GGA-PBE run on tetragonal Ru2Co3Si5(110) surface [P4/mmm], 8.1 Å thick film finished: density of electronic states g(E) within roughly 0.2 eV on either side of the Fermi level = 0.504 states/eV per atom
DFT-LDA run on 1T-TaS2, nanosheet, 2-layer stack finished: density of electronic states g(E) within roughly 0.2 eV on either side of the Fermi level = 0.486 states/eV per atom